DFT results

According to hybrid DFT (HSE06), La on Hf's site next to interstitial H in HfZrO4 (Pc) (polar orthorhombic phase, Hf and Zr in alternate (001) planes, charge -1, spin 1/2, about C1 symmetry, nucleus: Zr with 7 O at 2.03 to 2.30 Å, 3.53 Å from the atom with the most spin) (remark: hardly checked against measurements for such a metal; this charge is never the stable one; the orbital term is left out, and may be large; the isotropic part lacks core polarization) has an axial hyperfine parameter b of ⁹¹Zr (defined by A∥ = a + 2b) of -0.70 MHz.
According to PBEsol on HSE06 geometries, a nearest-neighbor S_N–Zr_Al pair in AlN (charge 0, spin 1, about C3v symmetry, nucleus: Zr with 4 N at 2.12 to 2.46 Å and 1 S at 2.43 Å, part of the defect and with the most spin) (remark: hardly checked against measurements for such a metal; the orbital term is left out, and may be large; the isotropic part lacks core polarization) has an axial hyperfine parameter b of ⁹¹Zr (defined by A∥ = a + 2b) of -7.24 MHz.